Task: estimate the optB86b-vdW result for Cd4ZnS2Te3 [Cm].
Answer: computed E_gap (HOMO-LUMO) 0.042 eV

Task: estimate the GGA-PBE result for neutral V_Re in Ag₂ReCl₆ [R3̄, No. 148] (supercell of 36 atoms) (remark: not the ground state).
Answer: computed E_gap (HOMO-LUMO) 0.000 eV

Task: estimate the vdW-DF-C09 result for neutral V_Ga (site 3 of 4) in Ga₄InP₅ [Cm, No. 8] (supercell of 30 atoms).
Answer: computed E_gap (HOMO-LUMO) 0.000 eV

Task: estimate the GGA-PBEsol result for a neutral Cr-on-Au antisite in AuCrS2 [R-3m] (32-atom cell).
Answer: computed E_gap (HOMO-LUMO) 0.153 eV

Task: estimate the HSE06@PBE result for neutral V_Ba in PbCl2-type BaCl₂ (supercell of 24 atoms).
Answer: computed E_gap (HOMO-LUMO) 3.571 eV

Task: estimate the PW91 result for P substituting for S in PbSnSSe [Pmm2] (12.5% P).
Answer: computed E_gap (HOMO-LUMO) 0.000 eV

Q: What does r2SCAN+rVV10 give for Cl_O (site 1 of 2) in Ti₃O [P3̄1c, No. 163] (site fraction 1/12)?
A: The computed E_gap (HOMO-LUMO) is 0.000 eV.

Task: estimate the GGA-PBEsol result for N_Ge in SiGe [C2/m, No. 12] (biaxial ε_∥ = -1% in (112̄0) ({110} in cubic indices), 25% N).
Answer: computed E_gap (HOMO-LUMO) 0.000 eV